| Formula | System | Functional | S = 1/2 state energy relative to S = 3/2 [kJ/mol] |
|---|---|---|---|
| gaseous V(C12H18N)2 (C12H18N has SMILES c1c[cH-]c(CCN2CCCCC2)c1) | from the crystal with space group P21/c, 2 formula units per primitive cell | r2SCAN on an unrelaxed geometry taken from a crystal | 66 |